PET-OMAD-S (machine-learned potential) run on CdPbSTe (space group No. 156) finished: volume = 33.0 Å³ per atom